DFT results

When orthorhombic LaMg2N4Nb [Pmn21, No. 31] (T = 600 K) is calculated with DFT-r2SCAN, the median free path (heat carriers) is 45 nm, the median speed (heat carriers) is 3.0 km/s and the median lifetime (heat carriers) is 13 ps.